Compound  Symmetry  System  Functional  Remark  Result
Sc2BiS  R-3m, #166  -  optB88-vdW  -  calculated band gap 0.00 eV
CsRbBa2P2  P-4m2, #115  -  DFT (PBEsol)  doubtful  direction-averaged optical dielectric constant 7.188; mean long-wavelength refractive index 2.681
Na2PdF3Cl  Amm2, #38  -  SevenNet-0 (machine-learned potential)  -  volume per atom 16.0 Å3/atom
MoCoCu2  P4/mmm  -  DFT (PBEsol)  -  formation energy from the elements 0.34 eV per atom
CuAl8  I4/mmm  -  DFT (PBEsol)  -  elastic tensor component C33 150.4 GPa; elastic tensor component C44 48.22 GPa; Voigt-Reuss-Hill Poisson ratio ν_VRH 0.280; longitudinal wave velocity of the polycrystalline aggregate 6.785 km/s; shear sound speed (polycrystalline) 3.753 km/s; Debye temperature from elastic wave velocities 499.2 K
CaCrCl6  R-3, #148  -  hybrid DFT (HSE06)  -  min. optical phonon freq. at Γ (imag. as negative) 82.45 1/cm
Mg4Pd3In  P4/mmm  +1.2% uniaxial strain along [001]  HLE17  -  D(E) averaged from about 0.2 eV below to about 0.2 eV above EF 0.305 states/eV per atom
SrCu2GeSe4  P3221, #154  -  DFT (PBEsol)  -  average electron effective mass 0.08 m₀
MnCo3Pd2Ni2  P-4m2  -  HSE12s  -  D(E) averaged from about 0.2 eV below to about 0.2 eV above EF 0.353 states/eV per atom; spin polarisation in the vicinity of the Fermi level -44.59 %; largest on-site spin moment 4.173 Bohr magnetons
Ba2MoAgO6  C2/m, #12  -  MACE-MPA-0 (machine-learned potential)  -  volume per atom 15.2 Å3/atom
Zr2I5F  Amm2, #38  -  rVV10  -  D(E) averaged from about 0.2 eV below to about 0.2 eV above EF 0.240 states/eV per atom; Voigt–Reuss–Hill shear modulus 8.33 GPa; Young's modulus (Voigt–Reuss–Hill average) 20.99 GPa; Voigt-Reuss-Hill Poisson ratio ν_VRH 0.260
Zr2Ti4GeAs2  Amm2, #38  -  DFT (r2SCAN)  -  distance from Ti to its farthest first-shell neighbor 3.169 Å